First-principles data

bare Cu(111), reaction [C2H3O2]* + Ru(dmbd)(CO)3 → [C2H3O2]Ru(dmbd)(CO)2* + CO (Ru(dmbd)(CO)3 = tricarbonyl(2,3-dimethylbutadiene)ruthenium) at a full inhibitor layer of acetic acid (bound by AcOH → C2H3O2* + ½ H2; 6.7 per nm²), less one molecule per cell,, 1.48 nm² cell; optB88-vdW//r2SCAN+rVV10 (remark: not checked against measurements); ΔE, separated reactants → adsorbed products: 0.63 eV; reaction energy from the separated reactants to the separated products: 0.80 eV
clean molybdenum (110) surface, reaction C4H7O* + H2O → butanal + OH* at a full inhibitor layer of butanal (bound by butanal → C4H7O* + ½ H2; 5.9 per nm²), in-plane cell area 1.54 nm²; optB88-vdW//r2SCAN+rVV10 (remark: r2SCAN+rVV10 missed its lab check on layers' densities and losses; the reference surface relaxed to a lower form); ΔE, separated reactants → adsorbed products: -0.59 eV; reaction energy from the separated reactants to the separated products: 0.19 eV; energy of the separated products relative to the separated reactants, with surface annealing: 0.12 eV; E_des of the gaseous product: 0.78 eV